Calculated properties

Within HSE06 on r2SCAN geometries, 90° Shockley partial dislocation with an Pd interstitial in elemental silicon (Fd-3m) (Burgers vector 1/6⟨112⟩, line along ⟨110⟩, glide plane (111), core structure: glide set, with the single-period reconstruction, one defect per 15.4 Å of line) (remark: the same calculation in r2SCAN missed its lab check; the clean core has a lower form, which was corrected for) is found to have an E_b to the dislocation (E_b > 0 attractive), E_F − E_VBM = 0.1 eV of 0.85 eV and an E_b to the dislocation (E_b > 0 attractive), E_F − E_VBM = 0.98 eV of 0.85 eV.